First-principles data

The (Se$_\text{Si}$ + N$_\text{Si}$) complex in diamond cubic elemental silicon (in its lowest form at each charge) was studied in r2SCAN, where its defect relaxation volume for q = 0 equals -17.8 Å3, its slope of the defect formation energy versus biaxial strain in the (001) plane (tensile positive) for charge state 0 equals 136 meV/%, its dE_f/dε for uniaxial stress ∥ [110] (ε > 0 in tension, q = 0, min. over orientations) equals -1 meV/% and its strain derivative of the defect formation energy for uniaxial stress along [110] (tensile strain positive), charge state 0, maximum over defect orientations equals 129 meV/%. The (S$_\text{C}$ + P$_\text{Si}$) complex in 4H-carborundum (in its lowest form at each charge) was studied in DD-r²SCAN (remark: not checked against measurements), where its relaxation volume of the defect with charge +1, electron chemical potential at the VBM equals 9.7 Å3, its relaxation volume ΔV$_{rel}$ of the +1 charge state, Fermi energy at the conduction band edge equals 10.2 Å3, its change in formation energy per unit tensile biaxial strain in the (001) plane for charge state +1 with the Fermi level at the valence band maximum equals -326 meV/%, its minimum ∂E$_{form}$/∂ε over orientations, uniaxial tension along [100] with lateral relaxation, charge state +1, Fermi level at E$_v$ equals -156 meV/% and its max. dE_f/dε over orientations (uniaxial stress ∥ [100], tensile ε > 0, q = +1, E$_F$ = E$_{VBM}$) equals -78 meV/%. Within r2SCAN, the (Cl$_\text{O}$ + Ca$_\text{Zr}$) complex in baddeleyite (zirconium oxide) (in its lowest form at each charge) (remark: not checked against measurements) is found to have a relaxation volume of the defect with charge -1, electron chemical potential at the VBM of 9.9 Å3, a relaxation volume ΔV$_{rel}$ of the -1 charge state, Fermi energy at the conduction band edge of 9.7 Å3, a change in formation energy per unit tensile biaxial strain in the (001) plane for charge state -1 with the Fermi level at the valence band maximum of -392 meV/% and a ∂E$_{form}$/∂ε for [100] uniaxial loading with free lateral relaxation, tensile strain positive, charge -1, Fermi energy at the VBM of -84 meV/%. The (Ta$_\text{Hf}$ + S$_\text{O}$) complex in monoclinic hafnium dioxide (in its lowest form at each charge) was studied in DD-r²SCAN (remark: not checked against measurements), where its defect relaxation volume for q = 0 equals 1.7 Å3. Sc on Hf's site next to Sr on Hf's site in HfZrO4 in Pc (an ordered alloy, in its lowest form at each charge) was studied in DD-r²SCAN (remark: the pair may not be bound; not checked against measurements), where its relaxation volume of the defect with charge -3, electron chemical potential at the VBM equals 16.7 Å3, its relaxation volume ΔV$_{rel}$ of the -3 charge state, Fermi energy at the conduction band edge equals 10.2 Å3, its change in formation energy per unit tensile biaxial strain in the (001) plane for charge state -3 with the Fermi level at the valence band maximum equals -280 meV/% and its ∂E$_{form}$/∂ε for [100] uniaxial loading with free lateral relaxation, tensile strain positive, charge -3, Fermi energy at the VBM equals -11 meV/%. The (Ti$_\text{Hf}$ + Al$_\text{Si}$) complex in zircon-type hafnium orthosilicate (in its lowest form at each charge) was studied in r2SCAN (remark: not checked against measurements), where its relaxation volume of the defect with charge +1, electron chemical potential at the VBM equals -1.4 Å3 and its relaxation volume ΔV$_{rel}$ of the +1 charge state, Fermi energy at the conduction band edge equals 2.6 Å3. B on Al's site next to Zr on Al's site in wurtzite AlN in P63mc (in its lowest form at each charge) was studied in DD-r²SCAN (remark: not checked against measurements), where its relaxation volume of the defect with charge -1, electron chemical potential at the VBM equals 5.0 Å3, its relaxation volume ΔV$_{rel}$ of the -1 charge state, Fermi energy at the conduction band edge equals -2.0 Å3, its change in formation energy per unit tensile biaxial strain in the (001) plane for charge state -1 with the Fermi level at the valence band maximum equals -290 meV/%, its minimum ∂E$_{form}$/∂ε over orientations, uniaxial tension along [100] with lateral relaxation, charge state -1, Fermi level at E$_v$ equals -152 meV/% and its max. dE_f/dε over orientations (uniaxial stress ∥ [100], tensile ε > 0, q = -1, E$_F$ = E$_{VBM}$) equals -6 meV/%. Within PBEsol, interstitial Ta in rutile GeO2 in P42/mnm (in the lowest form on its migration path) (remark: a rival form or path lies close; not checked against measurements) is found to have a relaxation volume of the defect with charge +3, electron chemical potential at the VBM of 32.6 Å3 and a relaxation volume ΔV$_{rel}$ of the +3 charge state, Fermi energy at the conduction band edge of 57.3 Å3.